formula; symmetry; method; shear modulus [GPa]; Young's modulus [GPa]
tetragonal ordered CuGa0.5Al0.5S2; I-4; r²SCAN; 39; 101.2
tetragonal MgNiSnO4; P4_122; r²SCAN; 67; 176
La2Ni2O5; C2/c; r²SCAN+U; 41; 111
NaBi; P4/mmm; r²SCAN; 15; 39
cubic ZrCuIn; F-43m; r²SCAN; 64; 161
hexagonal Zr3Ti2Ga3; P6_3/mcm; r²SCAN; 76; 188
trigonal Li2ThN2; P-3m1; r²SCAN; 65; 165
tetragonal Li2SrSiS4; I-42m; r²SCAN; 27; 68